Computed values

We ran PET-OMat-S (machine-learned potential) on TiSiC2 (Cm, no. 8) ((001) in-plane biaxial strain of +2.4%, no out-of-plane cell relaxation) and found that its E_strained − E_unstrained is 16.78 meV per atom and its mean in-plane stress σ∥ (positive = tensile) is 8.973 GPa.

We ran rigid-ion Morse (force field) on BST50 (Amm2, no. 38) (applied [010]–[001] shear of +3.6%) (remark: doubtful) and found that its E_strained − E_unstrained is 2.720 meV per atom and its shear stress is 1.954 GPa.

When CuI (P4/nmm) (+2% uniaxial strain along [110]) is calculated with r²SCAN+rVV10, the E_strained − E_unstrained is -0.137 meV per atom and the uniaxial stress (+ tensile, − compressive) is -0.071 GPa.

We ran PET-MAD-S 1.6+D3(BJ) (machine-learned potential) on WCrS2Se2 (P3m1, no. 156) ((0001) in-plane biaxial strain of -3%, no out-of-plane cell relaxation) and found that its E_strained − E_unstrained is 27.62 meV per atom and its mean in-plane stress σ∥ (positive = tensile) is -8.444 GPa.

We ran rSCAN on Al5P3As2 (I-4m2) (-2.25% biaxial strain in the (110) plane) and found that its E_strained − E_unstrained is 9.390 meV per atom and its mean in-plane stress σ∥ (positive = tensile) is -3.192 GPa.

When HgZn4S3Se2 (Cm) (-1% biaxial strain in the (0001) plane) is calculated with PET-MAD-S 1.6 (machine-learned potential), the E_strained − E_unstrained is 1.680 meV per atom and the mean in-plane stress σ∥ (positive = tensile) is -1.237 GPa.

We ran SCAN on CuAu-ordered GaSb0.5As0.5 ((110) plane strained biaxially by -0.8%) and found that its E_strained − E_unstrained is 0.912 meV per atom and its mean in-plane stress σ∥ (positive = tensile) is -0.944 GPa.

We ran PET-OMat-S (machine-learned potential) on SnWO5 (Pmn21) (-3% biaxial strain in the (010) plane) (remark: doubtful) and found that its E_strained − E_unstrained is 33.00 meV per atom and its mean in-plane stress σ∥ (positive = tensile) is -12.73 GPa.